Simulation summary

Task: estimate the HISS result for the F_O defect in a-In-Ga-Zn-O with a cation ratio of In:Ga:Zn = 2:3:1 (at an O site originally bonded to Ga at 1.86 Å, In at 2.05 Å, Ga at 2.23 Å, Fermi level at the conduction band minimum, against ½F2 and ½O2) (remark: a learned potential made the glass; not checked against measurements; one site in one model; may include the glass's own relaxation).
Answer: E^f (q = +1) -0.05 eV and E^f (q = -1) -0.51 eV

Task: estimate the RPBE//rev-vdW-DF2 result for AlHBr2 adsorbed on Al-terminated Al3Ta(110) (remark: the same calculation in rev-vdW-DF2 missed its lab check).
Answer: adsorption energy E$_{ads}$ (negative = bound) -1.60 eV and formation energy, ΔE$_{form}$, using solid Al, HBr gas and H$_2$ gas as references -3.23 eV

Q: What does r2SCAN ΔSCF on r2SCAN+rVV10 geometries give for a C atom (bonded to 3 H and N; C-N 1.35 Å; one of 2 alike) of intact adsorbed ZrCp(NMe2)3 on Ir(111) surface with a 1/4 ML (2×2) oxygen overlayer in fcc hollow sites (coverage 0.98 per nm²) (remark: not checked against measurements)?
A: The C 1s core-level shift with respect to C bound to 3 H and N in gaseous ZrCp(NMe2)3 after adding the adsorbate-free surface's work function is -0.52 eV, the initial-state part of the C 1s shift (relative to C bonded to 3 H and N in gaseous ZrCp(NMe2)3, after adding the adsorbate-free surface's work function) is 2.52 eV and the final-state (screening) part of the C 1s shift (relative to C bonded to 3 H and N in gaseous ZrCp(NMe2)3, after adding the adsorbate-free surface's work function) is -3.04 eV.

Task: estimate the HSE06 on r2SCAN geometries result for an In atom (bonded to 5 O; 2.86 Å from the defect) at interstitial H (charge +1; as a hydroxyl; nearest metals In at 2.5 Å, In at 2.5 Å, In at 2.6 Å, In at 2.7 Å and In at 2.8 Å) in amorphous In$_2$O$_3$ (remark: such values missed their lab check, which had only other elements; a learned potential made the glass).
Answer: ¹¹⁵In C_Q -253 MHz

Task: estimate the r²SCAN result for an O atom (bonded to 3 In at 2.06 to 2.15 Å) in a-In–Ga–Zn–O with cation ratio In:Ga:Zn = 10:1:1 (defect-free, quenched sample 1) (remark: such values missed their lab check; a learned potential made the glass).
Answer: C_Q(¹⁷O) 2.53 MHz and EFG tensor asymmetry 0.78

Task: estimate the r2SCAN + SOC + Boltzmann transport with a constant relaxation time result for silver subfluoride (Ag$_2$F) (r2SCAN structure) (remark: the same calculation in r2SCAN missed its lab check on Hall coefficients for a constant mean free path; so anisotropic that a polycrystal's value can lie far from the mean).
Answer: ordinary R$_H$ at 295 K (H ∥ a, low-field limit, negative if electron-like) -5.87 ×10⁻¹⁰ m³/C, ordinary Hall coefficient R$_0$ in the low-field limit (T = 295 K, H ∥ c, negative for electrons) -2.86 ×10⁻¹⁰ m³/C and ordinary Hall effect (OHE) coefficient averaged over orientations at 295 K (weak field, negative for electrons) -4.87 ×10⁻¹⁰ m³/C

Q: What does PBEsol give for a single W atom adsorbed on monolayer MoSe$_2$ (unreacted with the surface) (remark: the same calculation in r2SCAN+rVV10 missed its lab check; rests on an intact structure that is metastable against reacting with the surface)?
A: The atomic binding energy to the surface, referenced to the atom in vacuum (positive if bound) is 1.94 eV.

Q: What does rev-vdW-DF2//r2SCAN+rVV10 give for the reaction O-SiH3* + H2O → O-SiH2(OH)* + H2 (co-reactant's ligand exchange; following O-H* + SiH3(NiPr2) → O-SiH3* + HNiPr2; the grafted Si is bonded to one O of the surface) on amorphous InGaZnO4 with 6.9 OH per nm² (1.16 nm² cell) (remark: not checked against measurements; one patch of a glass that a learned potential made)?
A: The binding energy before reaction (negative if bound) is -0.91 eV, the reaction energy from separated reactants to separated products is -1.07 eV, the reaction energy ΔE, separated reactants → separated products, at the most favorable site found is -1.27 eV, the reaction energy excluding product desorption (separated reactants to adsorbed products) is -1.12 eV and the desorption energy of the gaseous product is 0.05 eV.

Task: estimate the RPBE on r2SCAN+rVV10 geometries result for single Fe atom on freestanding 1H-WS$_2$ monolayer with an S divacancy formed by removing the top and bottom S atoms of one column (remark: the same calculation in r2SCAN+rVV10 missed its lab check).
Answer: binding energy at the global-minimum site with respect to the free atom, positive if bound 2.79 eV, transition-state energy relative to the isolated atom, for passage through the sheet 0.45 eV, most favourable site energy, adatom on the perfect sheet taken as zero -1.58 eV and saddle-point energy for permeation through the sheet, relative to an adatom on the pristine sheet 1.66 eV

Task: estimate the RPBE//rev-vdW-DF2 result for SiH$_3$ adlayer/MoSi$_2$(10-11) (hexagonal phase, Si-terminated) (1.07 nm² cell) (remark: not checked against measurements; at best metastable in rev-vdW-DF2).
Answer: mean energy of formation per adsorbate from SiH$_4$(g) and H$_2$(g) at 4.7 per nm² 0.01 eV, mean energy of formation per adsorbate from SiH$_4$(g) and H$_2$(g) at 5.6 per nm² 0.06 eV and mean energy of formation per adsorbate from SiH$_4$(g) and H$_2$(g) at 6.6 per nm² 0.17 eV

Q: What does r²SCAN give for Be on Hf's site in monoclinic HfO2 in P21/c (net spin 1 μB at charge -1 and 0 μB at charge -2) (remark: it has rearranged away from the named sites; one charge is never the lowest (negative U); the host also self-traps holes; from an extrapolated curve; such barriers missed their lab check, and real ones can be far lower)?
A: The classical thermal barrier for hole capture from the 1D configuration-coordinate model, starting charge state -2 is 0.12 eV and the Marcus activation energy for hole capture by the defect in charge state -2 is 0.14 eV.

Task: estimate the r2SCAN+rVV10 result for the short-circuited Pd/o-Hf$_{0.5}$Zr$_{0.5}$O$_2$/Pd heterostructure (polar Pca2_1 phase, all layers (111)-oriented) (6 cation planes thick, ordered alloy, fcc Pd strained to fit the film, abrupt single-domain model, polarization counted from cubic fluorite) (remark: the same calculation in HSE06 missed its lab check).
Answer: electron barrier height for polarization directed away from the interface 2.35 eV, electron barrier Φ$_e$ at the interface with positive bound polarization charge 2.18 eV, hole barrier Φ$_h$ at the interface with negative bound polarization charge 2.24 eV and depth of the valence-band maximum below the electrode Fermi level (P toward the interface) 2.41 eV